SiC in P6₃mc, Ge_C at the (0001) double Shockley stacking fault (2SSF) of type (6,2), 4H polytype, Zhdanov symbol read towards the Si-terminated face, charge state q = 0 / r²SCAN (VASP) / relaxation volume at a bulk-like site far from the fault plane: 16.5 Å3
Si-I, Ti interstitial defect, lowest formation energy configuration for each q / HSE06 hybrid DFT / relaxation volume (charge state +2, electron reservoir at the VBM): 10.9 Å3 / relaxation volume at charge +2, Fermi level at the bottom of the conduction band: 5.2 Å3 / formation energy shift per percent of tensile biaxial (001) strain, q = +2, at E_F = E_V: -84 meV/% / lowest slope of formation energy vs. tensile strain among defect orientations, uniaxial stress along [110], charge +2, Fermi level at the valence band maximum: -41 meV/% / maximum strain derivative of the defect formation energy over orientations, uniaxial tension along [110], charge state +2, Fermi level at the VBM: -37 meV/%